Simulation summary

When Li$_{2}$Mg$_{5}$Ni$_{3}$O$_{10}$ [#2] is calculated with r2SCAN meta-GGA, the modulus of rigidity is 109 GPa and the Young modulus is 266 GPa.